First-principles data

According to r²SCAN, the (101̄1) face of hexagonal Laves phase MoBe₂ (MoBe-terminated, with Be beneath) has an electron work function of 4.43 eV. According to HSE06, the (0001) surface of α-Sr3(PO4)2 (R-3m) (ending in Sr over 3 O, from the bulk band edges) has an ionization potential (IP) of 5.38 eV. At the r2SCAN with HSE06 band edges level, Cr on Cu's site in CuAuGa2O4 (P-6m2) shows a spectral width of the emission at room temperature (h⁺ capture, initial q = 0) of 0.31 eV. At the r2SCAN with HSE06 band edges level, a vacancy on the Te sublattice in Cu₂TiTe₃ (C2/m, no. 12) (4i, frac. coords. 0.42 0 0.64, growth conditions minimizing the defect's E_form) (remark: further charges may be stable) shows a ΔHf (EF = E_VBM + Eg/2) of 2.07 eV.